Simulation summary

Q: What does DFT (r2SCAN) give for a Ga atom (with a share of the trapped electrons; neighbours O at 1.83, 1.87 and 1.89 Å; nearest metal Ga at 2.32 Å; 4.73 Å from the defect) at an O vacancy holding one H (charge -1; as H on metal; the missing O was bonded to 3 Ga; nearest metals Ga at 1.8 Å, Ga at 1.8 Å, Ga at 2.5 Å, Ga at 3.4 Å and Ga at 3.7 Å) in Ga-Zn-O in the amorphous phase (Ga:Zn at. ratio 5:1) (remark: not checked against measurements; a learned potential made the glass; metals trap two of the electrons; without the cell's charged background, about 0.2 eV higher per unit of positive charge; with the core hole its sign may differ)?
A: The Ga 1s binding energy shift without final-state effects, relative to the Ga average in the defect-free film is -0.75 eV and the initial-state ΔBE(Ga 1s) vs. the same atom without the defect is -0.48 eV.